Simulation summary

Within r²SCAN, V on Nb's site in NbSi2 [P6222] is found to have a Bader charge of V of 0.93 e, a magnetic moment of V of 0 μB, a relaxation volume of -5.4 Å³, a shortest V-Si distance of 2.55 Å and a shortest V-Nb distance of 3.25 Å. A Zr-for-Y substitution paired with a missing O atom (Zr_Y–V_O) in C-type yttrium oxide (charge +1, on the Y site with 6 O at 2.25 to 2.33 Å, atom: Zr with 5 O at 2.08 to 2.22 Å, part of the defect) was studied in HSE06 ΔSCF on r²SCAN geometries (remark: such values missed their lab check, which had only other elements), where its core-level Zr 3d binding-energy shift (relative to Zr on Y's site at charge +1) equals -1.20 eV. Within r²SCAN+rVV10, one HF molecule on free-standing graphene with a four-atom hole (one C and its three neighbours) (at the transition state for passing through) is found to have a widening of the opening (mean in-plane move of the nearest atoms away from the guest) of 0.15 Å, a largest displacement of an atom of the sheet of 0.25 Å and a deformation energy of the sheet of 0.56 eV. Within HSE06, a Zn-for-Sn substitution (Zn_Sn) in rutile tin dioxide (charge +2, spin 2, about C2v symmetry, nucleus: Sn with 6 O at 2.00 to 2.16 Å, 2.16 Å from the atom with the most spin, mean of 2 alike) (remark: a lower, rearranged state exists; the isotropic part lacks core polarization) is found to have a principal ¹¹⁹Sn hyperfine value (smallest in size) of 35.1 MHz, a principal ¹¹⁹Sn hyperfine value (middle in size) of 36.7 MHz and a principal ¹¹⁹Sn hyperfine value (largest in size) of 40.6 MHz. Within ωB97X-D3(BJ), the gas-phase ligand exchange HfHCl3 + BH3 → HfH2Cl2 + BH2Cl is found to have a Hf-Cl distance (reacting bond in the first reactant) of 2.32 Å, a Hf-Cl Mayer bond order (reacting bond in the first reactant) of 1.16, a Hirshfeld charge on the Hf in the first reactant of 0.66 e, a B-H distance (reacting bond in the second reactant) of 1.20 Å, a B-H Mayer bond order (reacting bond in the second reactant) of 0.98 and a Hirshfeld charge on the B in the second reactant of 0.18 e. Within optB88-vdW//rev-vdW-DF2, the reaction N2H4* → NH2NH* + H* on Ru(10-15) precovered with 8.9 NH per nm² (1.35 nm² cell) (remark: not checked against measurements) is found to have a reaction energy (each species adsorbed separately) of 0.01 eV. Within ωB97M-V/C-PCM//B3LYP-D4, the aqueous cleavage of the Si-As bond of SiH2(OH)-AsH2 (a cluster model of arsenic-doped silicon) by water (helped by H3PO4) (explicit solvation by 3 extra waters, 1 molar etchant, direct channel, not via an adduct) (remark: this method missed its lab check) is found to have a Gibbs energy of the reactant complex relative to the separated reactants (25 °C) of 23.6 kJ/mol, a Gibbs energy of the first transition state relative to the separated reactants (H transfer, 25 °C) of 96.9 kJ/mol, a Gibbs energy of the intermediate relative to the separated reactants (with the bond whole, 25 °C) of 92.9 kJ/mol, a Gibbs energy of the second transition state relative to the separated reactants (Si-O forms, Si-As breaks and H transfer, 25 °C) of 94.4 kJ/mol and a Gibbs energy of the product complex relative to the separated reactants (25 °C) of -41.5 kJ/mol. An O atom (neighbours Ga at 1.86 Å (which has 4 O), Ga at 1.88 Å (4 O), Zn at 2.04 Å (4 O); 3.5 Å from the defect) at an O vacancy (charge 0; the missing O was bonded to 2 Ga and 1 Zn; nearest metals Ga at 1.2 Å, Ga at 1.7 Å, Zn at 2.7 Å, Ga at 3.1 Å and Zn at 3.3 Å) in amorphous Ga-Zn mixed oxide with a molar Ga-to-Zn ratio of 1:1 (1 eV smearing, energy calibration from the experimental ZnO peak position) was studied in LAK with a full core hole on r²SCAN geometries (remark: not checked against measurements; a learned potential made the glass), where its peak cross-section of the O K-edge absorption (1st of 2 peaks) equals 1.28 Mb and its peak cross-section of the O K-edge absorption (2nd of 2 peaks) equals 0.47 Mb. Within DD-PBE0 on HSE06 geometries, Hf on Si's site next to interstitial Cu in alpha-quartz SiO2 [P3221] (charge +2, spin 1/2, about C1 symmetry, nucleus: Cu with 4 O at 1.89 to 2.24 Å, part of the defect and with the most spin) (remark: transition-metal guests' couplings missed their lab check; much of the isotropic part may be the PAW potential's error; the orbital term is left out, and may be large) is found to have an isotropic ⁶³Cu hyperfine coupling a of -41.3 MHz. Ag diffusing by the vacancy mechanism in hexagonal molybdenum phosphide [P-6m2] (on the P sublattice, in a pair with one P vacancy) was studied in r²SCAN (remark: this method missed its lab check), where its activation energy of diffusion at a fixed vacancy concentration equals 1.75 eV. An O-for-N substitution paired with a Zn-for-Al substitution (O_N–Zn_Al) in wurtzite aluminum nitride [P63mc] (charge +1, spin 1/2, about Cs symmetry, nucleus: Zn with 3 N at 1.92 to 2.13 Å and 1 O at 2.15 Å, part of the defect, 2.13 Å from the atom with the most spin) was studied in r²SCAN on HSE06 geometries, where its quadrupole coupling eQVzz/h of ⁶⁷Zn equals -40.7 MHz and its net spin on the atom (in its Voronoi cell) equals 0.060 electrons. Within r²SCAN, interstitial H (charge -1; with two electrons trapped on metals) in amorphous InGaZnO_x (In/Ga/Zn molar ratio 1/1/4) (remark: not checked against measurements; a learned potential made the glass; with the core hole its sign may differ; most sites may ionize in a larger cell; some sites aren't minima in HSE06; some sites include a lasting rearrangement of the glass; most sites are probably less stable than at charge +1) is found to have a scatter (1σ) of the initial-state O 1s binding-energy shift (among 26 sites, each averaged over the O other than a hydroxyl's within 4 Å of the defect, relative to the same atoms without it) of 0.11 eV. the gas-phase dissociative electron attachment e⁻ + Ni(OH)(dmap) → Ni(OH) + dmap⁻ (dmap: 1-dimethylamino-2-propoxo) was studied in r²SCAN-D4//ωB97X-D3(BJ) (remark: not checked against measurements), where its thermochemical threshold energy at 0 K equals 2.90 eV. Within optB88-vdW//rev-vdW-DF2, the surface reaction Al(CH3CH(CH2)CH3)3Cl(ads) → Al(CH3CH(CH2)CH3)3(ads) + Cl(ads) on IrAl(110) with mixed Al/Ir termination (remark: the same calculation in rev-vdW-DF2 missed its lab check; a bond is so stretched that an adsorbate may be little more than its pieces; the saddle has no imaginary mode on a rigid slab; the barrier may be too low, as DFT didn't follow the whole path) is found to have an activation barrier from the adsorbed reactant of 0.53 eV. the (0001) face of hexagonal La2O3, initially bare, after each of 5.8 O per nm² is replaced by 2 Cl (surface area of 1.20 nm² per cell) was studied in rev-vdW-DF2//r²SCAN+rVV10 (remark: a rebuilt layer, which a real surface needn't reach), where its shift of the vacuum level from the unmodified surface (against the potential deep in the slab) equals 1.12 eV. Within LAK on r²SCAN geometries, a Ga atom (neighbours O at 1.82, 1.84 and 1.90 Å; H at 1.80 Å; nearest metal Ga at 2.70 Å; 1.58 Å from the defect) at an O vacancy holding one H (charge 0; as H on metal; the missing O was bonded to 3 Ga and 1 Zn; nearest metals Ga at 1.6 Å, Ga at 1.9 Å, Ga at 2.0 Å, Zn at 2.6 Å and Ga at 3.5 Å) in amorphous Ga-Zn oxide (Ga:Zn = 5:1) (remark: a learned potential made the glass; this form is never the stable one in HSE06) is found to have a net s spin on the atom (in its PAW sphere) of 0.021 electrons, a net p spin on the atom (in its PAW sphere) of 0.041 electrons and a net d spin on the atom (in its PAW sphere) of 0.019 electrons. an N vacancy near the SiO2/polar-GaN interfaces (SiO2/GaN interface 2, nitrogen-polar (000-1) orientation of the GaN, 5.9 Å into the GaN) was studied in HSE06 (remark: one site in one model; this method missed its lab check), where its transition level above valence band of GaN (+1/0) equals 3.03 eV and its transition level above valence band of GaN (0/-1) equals 3.11 eV. A F-for-O substitution paired with a Ti-for-Hf substitution (F_O–Ti_Hf) in hafnon (hafnium silicate) (charge 0, spin 1/2, about Cs symmetry, nucleus: O with 1 Si at 1.63 Å, 1 Ti at 2.20 Å and 1 Hf at 2.21 Å, 2.2 Å from the atom with the most spin) was studied in HSE06, where its net p spin on the atom (in its PAW sphere) equals -0.002 electrons. Within PBEsol, the band of the O-H stretch of hydrogen-bonded OH bonded to Ga and In (the lower in wavenumber of 2 such; one mode per cell) at the reacting site after the step O-H* + MoO2Cl2 → O-MoO2Cl* + HCl on OH-terminated amorphous InGaZnO4 (6.9 OH nm⁻²) (in-plane cell area of 1.2 nm²) (remark: such values missed their lab check in r2SCAN+rVV10; one small patch, and a learned potential made the glass; the product may have lower forms) is found to have a harmonic wavenumber of 3016 cm-1. substitutional Ir on one Si site 2.5 Å below the Si-terminated (112) surface of tetragonal MoSi2 was studied in BEEF-vdW on rescaled rev-vdW-DF2 geometries (remark: the same calculation in rev-vdW-DF2 missed its lab check on pure metals), where its substitution energy (Ir taken from solid Ir, Si returned to solid Si) equals 1.79 eV and its segregation energy (from the like site 4.4 Å deep, negative if this site is favored) equals -0.85 eV. Within HSE06, a vacant Si site near the boundary between HfO2 and a Si(001) substrate (in the silicon, 3.1 Å away from interface 1 with HfO2, top (001) face) (remark: one site in one model; includes a wider rearrangement of the stack; the carrier is trapped on other atoms nearby; its rebonding leaves an atom further out short of a bond; this method missed its lab check) is found to have a transition level above valence band of Si (+2/+1) of 0.71 eV. An In atom (bonded to 5 O; to 6 O without the defect; 2.63 Å from the defect) at an O vacancy (charge +2; the missing O was bonded to 4 In; nearest metals In at 2.3 Å, In at 2.5 Å, In at 2.6 Å, In at 2.9 Å and In at 3.2 Å) in amorphous InGaZnO_x (In/Ga/Zn molar ratio 3/2/1) was studied in HSE06 on r²SCAN geometries (remark: such values missed their lab check, which had only other elements; a learned potential made the glass), where its quadrupole coupling C_Q of ¹¹⁵In equals 326 MHz. substitutional nitrogen (N_O) near the interface in an amorphous SiO2-on-InGaZnO4 stack, both layers amorphous (0.8 Å from interface 1 in a-InGaZnO4, coordinated by 1 Ga, 1 In and 1 Si) was studied in HSE06 (remark: one site in one model; a metastable level; the glass itself may hold the carrier; includes a wider rearrangement of the stack; not converged with the cell's size; this method missed its lab check), where its transition level above valence band of amorphous InGaZnO4 (+3/+2) equals 2.51 eV, its transition level below conduction band of amorphous InGaZnO4 (+3/+2) equals 0.12 eV, its transition level above valence band of amorphous SiO2 (+3/+2) equals 2.88 eV, its transition level below conduction band of amorphous SiO2 (+3/+2) equals 4.59 eV, its transition level above valence band of amorphous InGaZnO4 (+2/+1) equals 2.01 eV and its transition level below conduction band of amorphous InGaZnO4 (+2/+1) equals 0.62 eV. Within HSE06 ΔSCF on r²SCAN+rVV10 geometries, a C atom (bonded to 3 H and Al; C-Al 1.97 Å) of intact adsorbed AlMe2Cl on hydroxylated monoclinic ZrO2(-111), with 4.5 bridging OH per nm² (coverage 0.75 per nm²) (remark: its lab check passed, but had no case like this; partly dissociated, with a bond stretched by over 18%; a bond of the surface opens) is found to have a core-level C 1s binding energy (from the vacuum level of the adsorbate-free surface, calibrated to one measured line) of 287.84 eV.